Calculated properties

crystal; space group; theory; density of electronic states at ε_F [per eV per atom]
In₂AuIr₂La₅; P4/mbm; DFT-r2SCAN; 0.61
CrLaN₂; Cmce; DFT-r2SCAN; 0.39
NiY₆S₅; C2/m; DFT-r2SCAN; 0.27
LaAgSi; P63/mmc; DFT-r2SCAN; 0.15
PtSr₃KO₆; R-3c; DFT-r2SCAN; 0.37
Ir₅TaTi₄; P4/mmm; DFT-r2SCAN; 0.75
RhBaPF; P4/nmm; DFT-r2SCAN; 0.30
Sn₄Ir₂Sr₃; C2/m; DFT-r2SCAN; 0.51
RhZr₂Y; P4mm; DFT-r2SCAN; 0.90
SnLa₂Si; Amm2; DFT-r2SCAN; 0.71
Al₂V₄CN; P-3m1; DFT-r2SCAN; 0.56
BaPd8P4; I4/m; DFT-r2SCAN; 0.39